Simulation summary

| formula | symmetry | case | functional | remark | ⟨d(C–C)⟩ over 2 C neighbors of the defect C [Å] |
|---|---|---|---|---|---|
| C | Fd-3m | Sn on C's site next to interstitial C, charge -2, Cs symmetry | PBEsol at r2SCAN's lattice | the defect has a further local mode, which wasn't calculated | 1.352 |